First-principles data

PET-OMAD-S (machine-learned potential) gives LiAlSiS4 [I-4, tetragonal] a mean atomic volume of 20.9 Å3/atom.
DFT-PBEsol gives Pb3Hg3S2Se4 [Cm, monoclinic] a mean atomic volume of 30.7 Å3/atom.
DFT-PBEsol gives LaPb [Pm-3m] a mean atomic volume of 31.0 Å3/atom.
MACE-MPA-0 (machine-learned potential) gives Cr4Al11 [P-1, triclinic] (at 8 GPa) a mean atomic volume of 13.8 Å3/atom.
DFT-PBEsol gives MoW6 [C2/m, monoclinic] (at 6 GPa) a mean atomic volume of 15.3 Å3/atom.
optB88-vdW predicts that CaSrTi2O6 [I-42m, tetragonal] (at 4 GPa) has a mean atomic volume of 11.5 Å3/atom.
DFT (r2SCAN) predicts that SnGeSe2 [C2/m, monoclinic] (-2% uniaxial strain along [0001]) has a mean atomic volume of 24.5 Å3/atom.
PET-MAD-S 1.6 (machine-learned potential) predicts that Hf2CSe MAX phase (+2.4% biaxial strain in the (0001) plane) has a mean atomic volume of 16.4 Å3/atom.